Calculated properties

With HISS, we obtain for O-site N (N_O) in anatase (titanium dioxide) (μ_tot(q = +1) = 0 μB, μ_tot(q = 0) = 1 μB, q = +1 in a metastable atomic configuration) (remark: one charge is never the lowest (negative U); a lower electronic state was found; the host itself traps this carrier about as well; this method missed its lab check) a (0/+) CTL above the VBM of 0.98 eV and a (0/+) CTL below the CBM of 3.48 eV.
With DFT-r2SCAN, we obtain for Hf-site Au (Au_Hf) in HfZrO4 (HZO) [Pc, No. 7] (M_tot = 0 μ_B at q = -3, M_tot = 1 μ_B at q = -4) (remark: it has rearranged away from the named sites; one charge is never the lowest (negative U); this method missed its lab check) a (4−/3−) CTL above the VBM of 4.33 eV and a (4−/3−) CTL below the CBM of 0.14 eV.
Calculations on Bi on Zn's site in ZnTe [F-43m] with r2SCAN+rVV10 with HSE06 band edges (remark: spin-orbit coupling matters here, and is left out) yield a (0/+) CTL above the VBM of 1.50 eV, a (0/+) CTL below the CBM of 0.82 eV, a (−/0) CTL above the VBM of 1.84 eV and a (−/0) CTL below the CBM of 0.48 eV.
Calculations on Al-site Ru (Ru_Al) in luzonite Ga3AlAs4 [P-43m, No. 215] (alloy with ordered site occupancies) with DFT-HSE06 (remark: less sure for a partly filled d or f shell; a charge may not be stable) yield a (2−/−) CTL above the VBM of 1.59 eV and a (2−/−) CTL below the CBM of 0.09 eV.
With DFT-r2SCAN, we obtain for substitutional Ga adjacent to an interstitial Ni atom (Ga_Si–Ni_i) in Si (silicon) (global-minimum configuration found for each charge state) a (−/0) CTL above the VBM of 0.35 eV, a pressure coefficient of the energy separation from the VBM up to the (0/-1) level of -17 meV/GPa and a linear pressure coefficient of E_CBM − ε(0/-1) of -1 meV/GPa.
With DFT-HSE06, we obtain for Pb on Sb's site in stibnite Sb2S3 [Pnma] (on the 4c site with 6 S neighbours at a mean 2.84 Å) (remark: spin-orbit coupling matters here, and is left out; not checked against measurements) a (−/+) CTL above the VBM of 0.44 eV and a (−/+) CTL below the CBM of 1.39 eV.
Calculations on Ti-site Cd (Cd_Ti) in rhombohedral barium titanate with r2SCAN with HSE06 band edges (remark: the host's gap is unsure; the carriers probably lie mostly on the host's atoms) yield a (2−/0) CTL above the VBM of 0.72 eV and a (2−/0) CTL below the CBM of 3.24 eV.
Calculations on Sb-site Cl (Cl_Sb) in tetragonal GaAlSb2 [P-4m2, No. 115] (alloy with ordered site occupancies) with G0W0@r2SCAN + r2SCAN+rVV10 relaxation energies (remark: spin-orbit coupling matters here, and is left out; a charge may not be stable; not converged with the cell's size; not checked against measurements) yield a (−/0) CTL above the VBM of 1.13 eV.
With DFT-HSE06, we obtain for Ce on Ta's site in Aurivillius-phase SrBi2Ta2O9 [Cmc21] (remark: less sure for a partly filled d or f shell; the host's gap is unsure; not checked against measurements) a (−/+) CTL above the VBM of 1.11 eV and a (−/+) CTL below the CBM of 2.65 eV.
Calculations on Ga-site Cd adjacent to a Ga vacancy defect (Cd_Ga–Vac_Ga) in GaN (gallium nitride) (M_tot = 1 μ_B at q = +1, M_tot = 0 μ_B at q = 0) with HISS (remark: the same atoms are lower as another defect; this method missed its lab check) yield a (0/+) CTL above the VBM of 1.51 eV and a (0/+) CTL below the CBM of 2.55 eV.
Calculations on Si-site P adjacent to a Si vacancy defect (P_Si–Vac_Si) in zircon (ZrSiO4) (global-minimum configuration found for each charge state) with DFT-r2SCAN (remark: not checked against measurements) yield a (3−/0) CTL above the VBM of 1.71 eV, a pressure coefficient of the energy separation from the VBM up to the (0/-3) level of 14 meV/GPa and a linear pressure coefficient of E_CBM − ε(0/-3) of 14 meV/GPa.
With r2SCAN with HSE06 band edges, we obtain for Al-site Na (Na_Al) in cubic InAl3P4 [P-43m, No. 215] (alloy with ordered site occupancies) (remark: the host's gap may be too narrow) a (0/+) CTL above the VBM of 0.26 eV and a (0/+) CTL below the CBM of 2.14 eV.
Calculations on Nb on Sc's site in cubic Sc2O3 [Ia-3] (on the 8a site with 6 O neighbours at a mean 2.12 Å) with DD-RSH-CAM (remark: less sure for a partly filled d or f shell; the host's gap may be too wide) yield a (2−/−) CTL above the VBM of 6.68 eV and a (2−/−) CTL below the CBM of 0.60 eV.
Calculations on interstitial Fe inside the layer in free-standing monolayer 1T-PtSe2 with dielectric-dependent range-separated hybrid r2SCAN (remark: such values missed their lab check) yield a (0/+) CTL above the VBM of 0.74 eV, a (0/+) CTL below the CBM of 1.74 eV, a CTL (+1/0) w.r.t. vacuum of -5.70 eV, a (−/0) CTL above the VBM of 1.91 eV, a (−/0) CTL below the CBM of 0.56 eV and a CTL (0/-1) w.r.t. vacuum of -4.53 eV.
With DFT-r2SCAN, we obtain for In-site Zr adjacent to an O interstitial (Zr_In–O_i) in bixbyite indium oxide [Ia-3, No. 206] (global-minimum configuration found for each charge state) (remark: not checked against measurements) a (−/+) CTL above the VBM of 1.25 eV, a pressure coefficient of the energy separation from the VBM up to the (+1/-1) level of -1 meV/GPa and a linear pressure coefficient of E_CBM − ε(+1/-1) of 35 meV/GPa.
Calculations on Hg on Al's site in α-Al2O3 [R-3c] (net spin 1 μB at charge -2 and 0 μB at charge -3) with DD-r2SCAN yield a (3−/2−) CTL above the VBM of 8.62 eV and a (3−/2−) CTL below the CBM of 1.53 eV.
With DD-r2SCAN, we obtain for Mg-site Ga adjacent to Mg-site Na (Ga_Mg–Na_Mg) in MgO (magnesium oxide) (global-minimum configuration found for each charge state) (remark: the pair may not be bound; not checked against measurements) a (2−/0) CTL above the VBM of 7.64 eV, a pressure coefficient of the energy separation from the VBM up to the (0/-2) level of 57 meV/GPa and a linear pressure coefficient of E_CBM − ε(0/-2) of 8 meV/GPa.
Calculations on interstitially incorporated Rh in amorphous TiO2 (most stable site in each amorphous cell, cell-averaged) with HSE06 on r2SCAN geometries (remark: not checked against measurements; a learned potential made the glass) yield a (2+/3+) CTL above the VBM of 2.72 eV and a (+/2+) CTL above the VBM of 2.75 eV.
Calculations on an extra W atom in hydrogenated amorphous silicon, with 10% H (mean over cells' lowest sites) with DFT-r2SCAN (remark: not checked against measurements; a learned potential made the glass; charge or spin leaves the guest in some cells; an electronic state is unsure) yield a (+/2+) CTL above the VBM of 0.01 eV.
With DFT-HSE06, we obtain for Li on Y's site in YAl3N4 [Cm] (an ordered alloy) (remark: the host's gap may be too narrow) a (+/2+) CTL above the VBM of 0.46 eV and a (+/2+) CTL below the CBM of 3.27 eV.
With PBEsol on r2SCAN geometries, we obtain for interstitially incorporated Ga in amorphous Zn2SiO4 (most stable site in each amorphous cell, cell-averaged) (remark: not checked against measurements; a learned potential made the glass; a charge between them is left out, as it didn't stay on the guest) a (+/3+) CTL above the VBM of 1.48 eV.
With r2SCAN+rVV10 on r2SCAN geometries, we obtain for interstitially incorporated Ir in amorphous Ga2O3 (most stable site in each amorphous cell, cell-averaged) (remark: not checked against measurements; a learned potential made the glass; charge or spin leaves the guest in some cells) a (−/+) CTL above the VBM of 2.52 eV.
Calculations on Ir dissolved interstitially in a-Si:H with 10% H (most stable site in each amorphous cell, cell-averaged) with r2SCAN+rVV10 on r2SCAN geometries (remark: not checked against measurements; a learned potential made the glass; an electronic state is unsure) yield a (0/+) CTL above the VBM of 0.33 eV and a (−/0) CTL above the VBM of 0.67 eV.
With DD-r2SCAN, we obtain for substitutional N adjacent to a vacancy (N_C–Vac_C) in cubic diamond (carbon) (M_tot = 0 μ_B at q = +1, M_tot = 1 μ_B at q = 0) (remark: may be a broken-symmetry spin state) a (0/+) CTL above the VBM of 0.72 eV and a (0/+) CTL below the CBM of 4.86 eV.
With HSEsol, we obtain for Al-site Mg adjacent to Al-site Si (Mg_Al–Si_Al) in rhombohedral perovskite lanthanum aluminate (global-minimum configuration found for each charge state) (remark: not checked against measurements) a (+/2+) CTL above the VBM of 0.08 eV.
Calculations on Hf-site Sb (Sb_Hf) in hafnon (hafnium silicate) (M_tot = 1 μ_B at q = -2, M_tot = 0 μ_B at q = -3) with HISS (remark: one charge is never the lowest (negative U); this method missed its lab check) yield a (3−/2−) CTL above the VBM of 7.45 eV and a (3−/2−) CTL below the CBM of 0.76 eV.
Calculations on interstitially incorporated Ti in amorphous HfO2 (most stable site in each amorphous cell, cell-averaged) with DFT-r2SCAN (remark: not checked against measurements; a learned potential made the glass; an electronic state is unsure) yield a (2+/3+) CTL above the VBM of 3.03 eV.
With DFT-HSE06, we obtain for Ta-site Ag (Ag_Ta) in anosovite-type tantalum(V) nitride (8f site, 6-fold N coordination, ⟨d⟩ = 2.09 Å) (remark: less sure for a partly filled d or f shell; a charge may not be stable) a (2+/4+) CTL above the VBM of 0.15 eV and a (2+/4+) CTL below the CBM of 2.12 eV.
Calculations on Hf-site Ba (Ba_Hf) in 1T-hafnium disulfide [P-3m1, No. 164] with G0W0@r2SCAN + r2SCAN+rVV10 relaxation energies (remark: not converged with the cell's size; a charge may not be stable; a lower state may be missing; not checked against measurements) yield a (2−/−) CTL above the VBM of 1.62 eV.
With DD-r2SCAN, we obtain for Sb on In's site in zinc-blende InP [F-43m] (in its lowest form at each charge) a (+/2+) CTL above the VBM of 0.83 eV, a pressure coefficient of the energy separation from the VBM up to the (+2/+1) level of 16 meV/GPa and a linear pressure coefficient of E_CBM − ε(+2/+1) of 71 meV/GPa.
Calculations on Ga-site Rh (Rh_Ga) in GaP (gallium phosphide) (global-minimum configuration found for each charge state) with DD-r2SCAN (remark: the spin is unsure; not checked against measurements) yield a (−/0) CTL above the VBM of 0.90 eV, a pressure coefficient of the energy separation from the VBM up to the (0/-1) level of 22 meV/GPa and a linear pressure coefficient of E_CBM − ε(0/-1) of -40 meV/GPa.
With DD-r2SCAN, we obtain for Al on Zn's site next to Li on Zn's site in InGaZnO4 [P2/m] (with its cations ordered, net spin 1 μB at charge +1 and 0 μB at charge 0) a (0/+) CTL above the VBM of 0.91 eV and a (0/+) CTL below the CBM of 3.17 eV.